DFT results

Q: What does r²SCAN give for tetragonal Ca₂IrLa₂ (P4/mmm)?
A: The theoretical VBM–CBM gap is 0.00 eV.

Task: estimate the vdW-DF-C09 result for trigonal AsClSe (P3m1) (+3% equibiaxial strain in (0001)).
Answer: average volume per atom 23.9 A^3/atom

Q: What does r2SCAN-L give for monoclinic Br₆HOs (C2/m) (under 2 GPa pressure)?
A: The maximum site-projected spin moment is 1.620 μB.

Task: estimate the GGA-PBEsol result for monoclinic BrIn₂S₄Sc (C2/m) (remark: doubtful: the gap is so narrow that the bands may be inverted).
Answer: electron band mass 0.53 m_0